V_Pd at the Si-terminated (100) surface of MnP-type PdSi, surface reconstruction not considered
functional: RPBE + transition-state theory with r2SCAN vibrations
remark: the same calculation in r2SCAN missed its lab check on pure metals' adatoms; its lowest form is Si vacancy plus Si on Pd's site; another, rearranged cut of this plane is lower; this ideal face wouldn't be stable in equilibrium
log10 of the defect's own diffusion coefficient in cm²/s at 300 °C (along [010]): -11.4